[r2SCAN] cubic Nb3Sb [No. 223]: magnetization M = 0.00 μB per atom
[r2SCAN] orthorhombic Lu2Mn3O7 [No. 58]: magnetization M = 0.00 μB per atom
[r2SCAN] Ti12Tl5C8 [P-6m2]: magnetization M = 0.00 μB per atom
[r²SCAN+rVV10] rhombohedral K2Ti(OH)6 [No. 148]: magnetization M = 0.00 μB per atom
[B3LYP] AuRh15(BO3)16 [P-1]: magnetization M = 0.00 μB per atom
[r²SCAN+rVV10] tetragonal Hf2GaAs3 [No. 115]: magnetization M = 0.00 μB per atom
[r2SCAN] tetragonal Sc2Ti5Al13 [No. 123] (remark: the magnetic order is undecided): magnetization M = 0.00 μB per atom
[r2SCAN] IrBe2Al [F-43m]: magnetization M = 0.00 μB per atom
[vdW-DF-cx] Rb2Ba3Sr8Te12 [R-3m]: magnetization M = 0.00 μB per atom
[HSE06] monoclinic In4P3N9 [No. 4]: magnetization M = 0.00 μB per atom
[PBEsol] trigonal NiPt2 [No. 164]: magnetization M = 0.45 μB per atom
[r2SCAN] orthorhombic Ni4SnGe [No. 31]: magnetization M = 0.00 μB per atom
[r2SCAN] tetragonal CsMg4Al8P3Te12 [No. 82]: magnetization M = 0.00 μB per atom
[r2SCAN] rhombohedral CrSi2P4 [No. 160]: magnetization M = 0.00 μB per atom
[r2SCAN] triclinic Ag16Cu8SbO4(PO4)7 [No. 1]: magnetization M = 0.00 μB per atom
[HSE06] spinel iron orthogermanate: magnetization M = 0.00 μB per atom
[r2SCAN] tetragonal BaZrSb [No. 129] (remark: the magnetic order is undecided): magnetization M = 0.00 μB per atom
[r²SCAN+U] monoclinic VSiO3 [No. 15]: magnetization M = 0.00 μB per atom
[r²SCAN+rVV10] rhombohedral Ba4Bi2S7 [No. 166]: magnetization M = 0.00 μB per atom
[r2SCAN] tetragonal NiTiN2 [No. 122]: magnetization M = 0.50 μB per atom
[r2SCAN] orthorhombic Dy3Ni3Cu [No. 63] (remark: 4f moments left out): magnetization M = 0.00 μB per atom
[r2SCAN] monoclinic YSeS [No. 14]: magnetization M = 0.00 μB per atom
[r²SCAN+U] TiVO4 [C2/m] (remark: the magnetic order is undecided): magnetization M = 0.17 μB per atom
[r2SCAN] monoclinic BaInF5 [No. 14]: magnetization M = 0.00 μB per atom